First-principles data

Task: estimate the r2SCAN meta-GGA result for LaPdCuZn [R3m] (-1.5% biaxial strain in the (0001) plane, other dimensions held).
Answer: density of states within about 0.2 eV of the Fermi energy 0.572 states/eV per atom, mean carrier speed at the Fermi energy 5.176 10⁵ m/s, strain energy E$_s$ 5.608 meV atom⁻¹ and mean in-plane stress (negative in compression) -3.111 GPa

Q: What does r2SCAN meta-GGA give for Zr$_2$IrRu$_3$ [R$\bar{3}$m] (remark: doubtful: the average over energy may be far from the value at the Fermi level itself, and can even change the other way)?
A: The density of states within about 0.2 eV of the Fermi energy is 1.066 states/eV per atom.

Q: What does r2SCAN meta-GGA give for RbCo$_3$O$_6$ [C2/m] (-2% biaxial strain in the (010) plane)?
A: The density of states within about 0.2 eV of the Fermi energy is 0.428 states/eV per atom, the spin polarization near the Fermi level is -99.86 % and the maximum local spin moment is 0.566 μB.

Q: What does r2SCAN meta-GGA give for RhAgCu2 [Pmm2]?
A: The density of states within about 0.2 eV of the Fermi energy is 0.671 states/eV per atom.

Task: estimate the SOGGA result for ZrVNbSb [I4/mmm].
Answer: density of states within about 0.2 eV of the Fermi energy 0.836 states/eV per atom

Task: estimate the DFT (PBEsol) result for Ni$_5$Sn [Cmmm] (+1% biaxial strain in the (001) plane).
Answer: density of states within about 0.2 eV of the Fermi energy 1.441 states/eV per atom, strain energy E$_s$ 1.514 meV atom⁻¹ and mean in-plane stress (negative in compression) 1.880 GPa

Q: What does HISS give for Bi$_3$S$_4$ [R$\bar{3}$m] (+1.6% biaxial strain in the (0001) plane)?
A: The density of states within about 0.2 eV of the Fermi energy is 0.292 states/eV per atom.

Q: What does AM05 give for TiMnCo$_4$ [F$\bar{4}$3m] (+3% biaxial strain in the (001) plane)?
A: The density of states within about 0.2 eV of the Fermi energy is 1.179 states/eV per atom, the spin polarization near the Fermi level is -46.79 % and the maximum local spin moment is 3.256 μB.

Task: estimate the DFT-LDA result for FeNi$_4$Cu$_2$ [C2/m].
Answer: density of states within about 0.2 eV of the Fermi energy 1.012 states/eV per atom, spin polarization near the Fermi level -58.73 % and maximum local spin moment 2.552 μB

Task: estimate the DFT (PBEsol) result for Ti4Ga2GeC [P-3m1].
Answer: density of states within about 0.2 eV of the Fermi energy 0.691 states/eV per atom

Q: What does HSE06 hybrid DFT give for SrLaPt$_2$P$_2$ [P$\bar{3}$m1] (-2% biaxial strain in the (0001) plane)?
A: The density of states within about 0.2 eV of the Fermi energy is 0.181 states/eV per atom.

Q: What does LAK give for NiZn$_2$Al [P6$_3$/mmc]?
A: The density of states within about 0.2 eV of the Fermi energy is 0.241 states/eV per atom.

Task: estimate the HSE06 hybrid DFT result for Sc$_4$Ag$_2$HgAl [R$\bar{3}$m] (on the lattice of Sc4Ag2ZnAl).
Answer: density of states within about 0.2 eV of the Fermi energy 0.485 states/eV per atom, ν (Hill average) 0.324, polycrystalline longitudinal sound velocity 4.759 km/s, isotropic aggregate V$_S$ 2.427 km/s and θ$_D$^el 299.0 K

Task: estimate the DFT-LDA result for RhPdNi$_2$Ge$_2$ [P4mm] (+0.75% uniaxial strain along [100]).
Answer: density of states within about 0.2 eV of the Fermi energy 0.401 states/eV per atom

Q: What does HSE12s give for ZnHg$_2$SSe$_2$ [P3m1] (at 1.5 GPa)?
A: The density of states within about 0.2 eV of the Fermi energy is 0.278 states/eV per atom.

Q: What does SCAN give for NiAgCu$_2$ [P2/m] (+1% biaxial strain in the (100) plane)?
A: The density of states within about 0.2 eV of the Fermi energy is 0.481 states/eV per atom, the mean carrier speed at the Fermi energy is 5.337 10⁵ m/s, the strain energy E$_s$ is 1.306 meV atom⁻¹ and the mean in-plane stress (negative in compression) is 2.536 GPa.